{"formula": "OH-terminated α-cristobalite SiO₂(101) with 4.9 single Si-OH groups per nm²", "case": "band of the Hf-O stretch of OH bonded to Hf and O (mixed with the skeletal bend at O bonded to Hf and O; one mode per cell) at the reacting site after the step O-HfCl3* + H2O2 → O-HfCl2(OOH)* + HCl (earlier: HfCl4 binds at O-H and loses Cl as HCl), cell covering 1.6 square nanometres", "xc": "PBEsol", "remark": "not checked against measurements; the product may have lower forms; less sure, as it couples to atoms that were held", "out-of-plane IR intensity per cell [km/mol]": 3.2}
{"formula": "monoclinic hafnium oxide", "sg": "P2₁/c", "case": "Lu-Ta pair (Lu_Hf–Ta_Hf), charge +1, spin 1/2, about C1 symmetry, nucleus: Ta with 7 O at 1.91 to 2.21 Å, part of the defect, 3.71 Å from the atom with the most spin", "xc": "DD-PBE0 on HSE06 geometries", "Voronoi atomic spin population ρ [electrons]": -0.001}